We ran ωB97X-D3(BJ) on the product complex of the gas-phase ligand exchange Mo(CH2CHCH2)Cp(CO)2 + TiCl4 → MoCpCl(CO)2 + Ti(CH2CHCH2)Cl3 (2S+1 = 1) and found that its distance between the Mo and C atoms whose bond is broken in the reaction is 4.63 Å, its Mayer bond order of the Mo–C bond broken in the reaction is 0.00, its distance between the Ti and Cl atoms whose bond is broken in the reaction is 2.46 Å, its Mayer bond order of the Ti–Cl bond broken in the reaction is 0.60, its Mo–Cl distance (bond formed in the reaction) is 2.53 Å and its Mo-Cl Mayer bond order (bond formed by the reaction) is 0.51.